DFT results

When a Zn atom (bonded to 4 O at 1.96 to 2.01 Å) in amorphous InGaZnO4 cooled from the melt at 3 K/ps (defect-free, quenched sample 7) is calculated with HSE06 on r2SCAN geometries (remark: such values missed their lab check; a learned potential made the glass), the quadrupole coupling C_Q of ⁶⁷Zn is -18.1 MHz.